Simulation summary

CuSb [P2_1/m, No. 11], at 2 GPa by optB88-vdW → electronic density of states near the Fermi level (within about 0.2 eV) 0.406 states/eV per atom, average electron speed at the Fermi level 9.679 10⁵ m/s
ZnSbAs [P3m1, No. 156], (0001) biaxial strain, ε∥ = -4.5%, ε⊥ = 0 by LAK → electronic density of states near the Fermi level (within about 0.2 eV) 0.313 states/eV per atom, average electron speed at the Fermi level 10.80 10⁵ m/s
NiFe [Pm-3m, No. 221] by r²SCAN → electronic density of states near the Fermi level (within about 0.2 eV) 1.317 states/eV per atom, spin polarization near the Fermi level -77.64 %, maximum spin magnetic moment on a single atom 3.114 Bohr magnetons; vs measured: Fe0.5Ni0.5 (alloy, Fm-3m): ordered moment 2.54 μB (single crystal, for Fe, 300 K, disordered, neutron scattering)
Hf3Nb3Pt2 [Pmm2, No. 25], -3% uniaxial deformation along [010] by rev-vdW-DF2 → electronic density of states near the Fermi level (within about 0.2 eV) 0.643 states/eV per atom
MnFe2 [Fmmm, No. 69], (001) biaxial strain, ε∥ = +1.6%, ε⊥ = 0 by LDA (VWN) → electronic density of states near the Fermi level (within about 0.2 eV) 1.291 states/eV per atom, average electron speed at the Fermi level 2.873 10⁵ m/s, spin polarization near the Fermi level 44.00 %, maximum spin magnetic moment on a single atom 2.079 Bohr magnetons
Sc2PAs [P6_3/mmc, No. 194] by PBEsol → electronic density of states near the Fermi level (within about 0.2 eV) 0.175 states/eV per atom, G_Hill 61.29 GPa, Hill-averaged Young's modulus 152.1 GPa, elastic modulus C11 157.8 GPa, elastic modulus C12 58.48 GPa, elastic modulus C13 66.82 GPa
SnBiTe3 [P2_1/m, No. 11] by rev-vdW-DF2 (remark: doubtful) → electronic density of states near the Fermi level (within about 0.2 eV) 0.520 states/eV per atom
CaAu3Ni2 [P6/mmm, No. 191], in the unit cell of BaAu3Ni2 by PBEsol → electronic density of states near the Fermi level (within about 0.2 eV) 0.648 states/eV per atom, spin polarization near the Fermi level -20.91 %, G_Hill 40.39 GPa, Hill-averaged Young's modulus 106.0 GPa, elastic modulus C11 129.4 GPa, elastic modulus C12 65.77 GPa